Simulation summary

| Compound | System | Method | Remark | Result |
|---|---|---|---|---|
| one added water molecule (whole or as two hydroxyls) in amorphous InGaZnO4 of low density (5.24 g/cm³) | at a site beside a void where it rests at charge 0 as two hydroxyls, with O bonded to Zn at 1.99 Å, Zn at 2.04 Å, In at 2.25 Å, and O bonded to Zn at 2.02 Å, In at 2.18 Å, Fermi level at the conduction band minimum, against water vapour | HSE06 (relaxed in HSE06) | a learned potential made the glass; not checked against measurements, and a related check on crystals missed; without dispersion; one site in one model | ΔEf (charge 0) -0.90 eV |
| amorphous SiO2 with a surface OH concentration of 4.1 × 10¹⁴ cm⁻² | etch step (*O)3Si(OH) + HCOOH(g) → (*O)2Si(OCHO)(OH) + *OH (HCOOH breaking the Si-O back bond), at the Si atom initially coordinated to four O atoms at 1.59, 1.62, 1.64 and 1.65 Å, breaking the 1.62 Å bond, 1.45 nm² supercell | r²SCAN+rVV10 | one patch of a glass that a learned potential made; one site of one small amorphous model; the surface is metastable, as it has a lower form | calculated band gap of the thin slab before the reaction step, including surface states 6.21 eV; calculated E_gap (thin slab, incl. surface states, products adsorbed) 5.89 eV |